DFT results

ordered Sn₀.₅GeSi₁.₅N₄ (C2, monoclinic), +2% biaxial strain in the (001) plane by SevenNet-l3i5 (machine-learned potential) -> elastic strain energy 10.89 meV/atom, average of the two in-plane principal stresses (tension taken as positive) 7.536 GPa
TaTiRu₂Rh₂Co₂ (Pmmm, orthorhombic), -1.2% biaxial strain in the (001) plane by PET-OMAD-S (machine-learned potential) -> elastic strain energy 4.847 meV/atom, average of the two in-plane principal stresses (tension taken as positive) -5.031 GPa